{"compound": "interstitial H near the nitrided SiO2/4H-SiC(11-20) interface", "system": "2.3 Å into the amorphous SiO2 from interface 1, bonded to 1 N at charge +1, bonded to 1 Si at charge -1, Fermi level at the VBM of 4H-SiC, against H2 molecules", "method": "HSE06", "remark": "one site in one model; its depth differs with its charge; not checked against measurements", "formation energy (q = +1) [eV]": -1.40, "formation energy (q = -1) [eV]": 4.10}
{"compound": "CHCHCHCHCHCH(ads) on Pt(111)", "method": "optB88-vdW//rev-vdW-DF2", "remark": "the same calculation in rev-vdW-DF2 missed its lab check", "formation energy ΔEf with respect to gaseous CH4 and H2 [eV]": 5.51}
{"compound": "interstitial Cl in amorphous In-Ga-Zn-O with an In:Ga:Zn atomic ratio of 1:2:1", "system": "where the charge -1 state is a chloride ion with Cl bound to one In at 2.56 Å and another at 2.68 Å, Fermi energy at the conduction band edge, relative to half a Cl2 molecule", "method": "HSE06", "remark": "a learned potential made the glass; not checked against measurements; one site in one model", "defect formation energy, q = -1 [eV]": -1.29}
{"compound": "Ni(CH2CHCH2)Cp adsorbed on Ni/Si-terminated NiSi(111) precovered with 2.6 H per nm²", "system": "1.16 nm² surface supercell", "method": "optB88-vdW//rev-vdW-DF2", "remark": "the same calculation in rev-vdW-DF2 missed its lab check on clean surfaces", "formation energy with respect to gas-phase allyl(cyclopentadienyl)nickel [eV]": -1.34, "ΔE_ads relative to the clean surface (positive = weaker adsorption) [eV]": 0.70}
{"compound": "atomic N adsorbed on Ru(0001) precovered with 1.3 dmbd per nm²", "system": "1.59 nm² cell, dmbd: 2,3-dimethylbutadiene", "method": "RPBE//rev-vdW-DF2", "remark": "the same calculation in rev-vdW-DF2 missed its lab check on clean surfaces", "formation energy ΔEf with respect to gaseous NH3 and H2 [eV]": 0.01}
{"compound": "Al(C2H5)Cp adsorbed on Al/Ru-terminated RuAl(110)", "method": "rev-vdW-DF2", "remark": "this method missed its lab check; an adsorbate's ring lies on the surface, and has nearly left its metal; some starts fell apart, so it may be short-lived", "ΔEf (vs. Al(s), CH4(g), H2(g)) [eV]": 4.34}
{"compound": "NH2 adsorbed on Ir(111) precovered with 7.8 Cl per nm²", "system": "1.03 nm² cell", "method": "optB88-vdW//rev-vdW-DF2", "remark": "the same calculation in rev-vdW-DF2 missed its lab check on clean surfaces; the layer rearranges into a higher form than its reference, and a lower one may exist; the search may have missed a lower arrangement of the layer", "formation energy ΔEf with respect to gaseous NH3 and H2 [eV]": 0.00, "ΔE_ads relative to the clean surface (positive = weaker adsorption) [eV]": 0.48}
{"compound": "Mg replacing Ga near the interface of an amorphous HfO2 layer on amorphous InGa3Zn2O8", "system": "0.5 Å into the amorphous InGa3Zn2O8 from interface 2, at a site bonded to 4 O, Fermi level at the VBM of amorphous InGa3Zn2O8, against hcp Mg and α-Ga", "method": "HISS", "remark": "one site in one model; a hybrid's energy for a metal is a doubtful reference; not checked against measurements", "formation energy (q = +1) [eV]": -2.32, "formation energy (q = 0) [eV]": 0.15, "formation energy (q = -1) [eV]": 1.58}
{"compound": "CH2C(C)NH2 adsorbed on CoSi2(110) exposing both Co and Si atoms", "method": "r2SCAN+rVV10//rev-vdW-DF2", "remark": "the same calculation in rev-vdW-DF2 missed its lab check", "formation energy taking CH4(g), NH3(g) and H2(g) as reference states [eV]": 3.64}
{"compound": "Al(hfac)(CH3) adsorbed on Rh(100)", "system": "hfac: hexafluoroacetylacetonate", "method": "optB88-vdW//rev-vdW-DF2", "remark": "the same calculation in rev-vdW-DF2 missed its lab check", "energy of formation from Al(s), CH4(g), H2O(g), HF(g) and H2(g) [eV]": 5.02}
{"compound": "interstitial H near the interface of amorphous ZrO2 on amorphous Al2O3", "system": "4.7 Å into the amorphous Al2O3 from interface 2, bonded to 1 O at charge +1, bonded to 2 Al at charge -1, Fermi level at the VBM of amorphous ZrO2, against H2 molecules", "method": "HISS", "remark": "one site in one model; its depth differs with its charge; not checked against measurements", "formation energy (q = +1) [eV]": -3.65}
{"compound": "carbon substituted for silicon near the interface of Al2O3 with the (0001) face of 4H-SiC", "system": "3.4 Å into the 4H-SiC from interface 1, the Si face, (0001), of 4H-SiC against Al2O3, at a site bonded to 4 C, Fermi level at the VBM of 4H-SiC, against graphite and Si", "method": "r²SCAN", "remark": "one site in one model; not checked against measurements", "formation energy (q = +1) [eV]": 4.49, "formation energy (q = 0) [eV]": 3.99, "formation energy (q = -1) [eV]": 7.02, "formation energy (q = -2) [eV]": 9.80}
{"compound": "N replacing O near the interface of an amorphous Al2O3 layer on amorphous InGa3Zn2O8", "system": "0.7 Å into the amorphous Al2O3 from interface 1, at a site bonded to 3 Al, Fermi level at the VBM of amorphous InGa3Zn2O8, against N2 molecules and O2 molecules", "method": "HISS", "remark": "one site in one model; includes a wider rearrangement of the stack; not checked against measurements", "formation energy (q = +2) [eV]": 1.15}
{"compound": "atomic H adsorbed on Al/Rh-terminated RhAl(110) precovered with 5.9 Cl per nm²", "system": "1.01 nm² cell", "method": "optB88-vdW//rev-vdW-DF2", "remark": "the same calculation in rev-vdW-DF2 missed its lab check on clean surfaces", "formation energy relative to H2(g) [eV]": -0.25, "ΔE_ads relative to the clean surface (positive = weaker adsorption) [eV]": 0.18}
{"compound": "SiI2OCH(CH3)2* on TiSi2(131) (C54 phase, Si/Ti termination, cell with a < b < c)", "method": "RPBE//rev-vdW-DF2", "remark": "the same calculation in rev-vdW-DF2 missed its lab check; some starts fell apart, so it may be short-lived", "E_f vs. CH4(g), H2O(g), SiH4(g), HI(g) and H2(g) [eV]": -0.43}
{"compound": "interstitial oxygen near the interfaces of SiO2 with the two polar faces of Al0.25Ga0.75N", "system": "0.4 Å into the amorphous SiO2 from interface 2, the N face, (000-1), of Al0.25Ga0.75N against SiO2, bonded to 1 N + 1 Si at charge +1, bonded to 1 Al + 1 Ga + 1 Si at charge -2, Fermi level at the VBM of Al0.25Ga0.75N, against O2 molecules", "method": "HSE06", "remark": "one site in one model; not checked against measurements", "formation energy (q = 0) [eV]": -0.04, "formation energy (q = -1) [eV]": 3.56}
{"compound": "N on O's site in amorphous Ga-Zn oxide (Ga:Zn = 5:1)", "system": "at an O site originally bonded to Ga at 1.84 Å, Ga at 1.86 Å, Ga at 2.01 Å, Fermi level at the conduction band minimum, against ½N2 and ½O2", "method": "HSE06", "remark": "a learned potential made the glass; not checked against measurements, and a related check on crystals missed; one site in one model; may include the glass's own relaxation; includes a lasting rearrangement of the glass", "defect formation energy, q = +1 [eV]": 6.53}
{"compound": "O vacancy in the interfacial region between HfO2 and the Ga-terminated GaAs(001) substrate", "system": "4.4 Å into the amorphous HfO2 from interface 2, the lower cation-terminated (001) face of GaAs against HfO2, at a site bonded to 3 Hf, Fermi level at the VBM of GaAs, against O2 molecules", "method": "HSE06", "remark": "one site in one model; a lower structure may be missing; not checked against measurements", "formation energy (q = +2) [eV]": 3.04}
{"compound": "NH2 on aluminum-terminated D0₂₃-structured ZrAl3(110)", "method": "rev-vdW-DF2", "remark": "this method missed its lab check", "formation energy ΔEf with respect to gaseous NH3 and H2 [eV]": -1.52}
{"compound": "CHCHCCHCCHCH adsorbed on Al/Cu-terminated η2-CuAl(001) (axes b < c < a)", "method": "optB88-vdW//rev-vdW-DF2", "remark": "the same calculation in rev-vdW-DF2 missed its lab check", "formation energy ΔEf with respect to gaseous CH4 and H2 [eV]": 8.02}
{"compound": "Ni(CO)3/NiAl(100) (Al-terminated)", "method": "optB88-vdW//rev-vdW-DF2", "remark": "the same calculation in rev-vdW-DF2 missed its lab check; some starts fell apart, so it may be short-lived", "energy of formation from Ni(s), CH4(g), H2O(g) and H2(g) [eV]": 3.74}
{"compound": "CH3CHOH on Mo(110) in the presence of preadsorbed acac (2.3 ligands/nm²)", "system": "1.75 nm² cell, acac: acetylacetonate", "method": "rev-vdW-DF2", "remark": "this method missed its lab check on clean surfaces; the layer has a lower arrangement that the search missed", "formation energy taking CH4(g), H2O(g) and H2(g) as reference states [eV]": 1.40}
{"compound": "SiH2Cl adsorbed on a silicon-terminated Mo3Si(110) slab precovered with 8.9 chlorine atoms per nm²", "system": "1.35 nm² surface supercell", "method": "optB88-vdW//rev-vdW-DF2", "remark": "the same calculation in rev-vdW-DF2 missed its lab check on clean surfaces", "formation energy taking SiH4(g), HCl(g) and H2(g) as reference states [eV]": -0.06, "ΔE_ads relative to the clean surface (positive = weaker adsorption) [eV]": 1.87}
{"compound": "O vacancy near the interface of SiO2 on Si3N4 (model 2)", "system": "a-SiO2 side, 5.4 Å from interface 1, site with 2 Si nearest neighbors, Fermi level at the valence band maximum of a-Si3N4, O2 molecule reference", "method": "r²SCAN", "remark": "one site in one model; its rebonding leaves an atom further out short of a bond; not checked against measurements", "formation energy (q = +2) [eV]": 6.04}